DFT results

r2SCAN gives ordered Zr0.5Ti0.5Ni2 (space group Cmmm) a volume of 13 Å³/atom.